Calculated properties

| crystal | symmetry | case | functional | result | experiment |
|---|---|---|---|---|---|
| GaHf2 | I4/mcm | - | RPBE | calculated band gap 0.0 eV | band gap = 0 eV (C16 (Al2Cu type), a metal, no gap) |
| dhcp Co | - | (0001) face, 10.1 Å film | PBE | specific surface energy 2.1 J/m2 | Co (phase not stated): mean surface energy = 2.282 J/m² (high temperature, printed temperature unit doubtful) |
| NiO | P4_2/mmc | (101) face, 12.1 Å film | PBEsol+U | calculated band gap 1.3 eV | bulk NiO (phase not stated): band gap = 4.0 eV (charge-transfer gap) |
| zincblende SZn | - | V(S)⁰ center, 32-atom cell, Zn-rich | PBE | formation energy 2.0 eV | - |